Zn4SeS3 (space group R3m) by DFT (r2SCAN) => net magnetic moment μ 0.00 μ_B/atom
AlW (space group P4/nmm) by DFT (r2SCAN) => net magnetic moment μ 0.00 μ_B/atom
MoSi2-type Al2Fe (space group I4/mmm) by DFT (r2SCAN) => net magnetic moment μ 0.00 μ_B/atom
3C-gallium monophosphide by r2SCAN+rVV10 => net magnetic moment μ 0.00 μ_B/atom
Zn3Al2S6 (space group C2) by DFT (r2SCAN) => net magnetic moment μ 0.00 μ_B/atom
Ga3Ba2Ge (space group P3m1) by DFT (r2SCAN) => net magnetic moment μ 0.00 μ_B/atom
Ir2YSi2 (space group P4/nmm) by DFT (r2SCAN) => net magnetic moment μ 0.00 μ_B/atom
ordered Mg0.25Cd0.25Zn0.5S (space group I-42m) by DFT (r2SCAN) => net magnetic moment μ 0.00 μ_B/atom